| compound | functional | result |
|---|---|---|
| Al<sub>36</sub>Ga<sub>12</sub>N<sub>48</sub>:S at a strain of −2% | Our DFT code (r²SCAN, Freysoldt) | (+/−) depth -0.350 eV; correlation energy U 0.801 eV |
| Al<sub>48</sub>N<sub>48</sub>:Sn at a strain of +2% | VASP (PBEsol, Makov-Payne) | (+/−) depth 0.566 eV; correlation energy U -0.189 eV; optical ionisation energy 1.70 eV |